Simulation summary

compound & symmetry & method & result \\
\hline
TmCo6Ge6 & P6/mmm & r2SCAN & volume per atom 13.2 Å³/atom \\
monoclinic Ti₂ZrMg₃N₆ & No. 12 & r²SCAN shifted to the HSE06 gap & static refractive index n(0) 2.89; electronic contribution to the dielectric constant 8.32; real part of the complex refractive index at 589 nm 3.22; zero-frequency electronic birefringence Δn(0) 0.333; optical birefringence at 589 nm 0.466; direct absorption onset at α = 1 μm⁻¹ 2.74 eV \\
monoclinic IrY₃C₄ & No. 12 & r2SCAN & average atomic basin volume of yttrium from Bader analysis 15.0 Å³; average atomic basin volume of iridium from Bader analysis 22.7 Å³; average atomic basin volume of carbon from Bader analysis 13.9 Å³ \\
tetragonal AuPdNb & No. 107 & r2SCAN & magnitude of e²qQ/h at the Pd site 24.9 MHz; maximum palladium nuclear quadrupole resonance (NQR) frequency 7.48 MHz \\